Crystal, Symmetry, Functional, Direct absorption onset at α = 1 μm⁻¹ [eV], Theoretical blueshift of the absorption onset from the bandgap [eV], Direct absorption onset at α = 10 μm⁻¹ [eV], "Linear absorption coefficient (direct transitions, 589 nm) [per μm]", Maximum theoretical PV efficiency for a 0.5-micrometer-thick absorber (direct absorption only) [%]
Sr2CrUO6, "P21/c, No. 14", r2SCAN+U shifted to the HSE06 gap, 4.48, 0.65, 4.75, 0.00, 0.0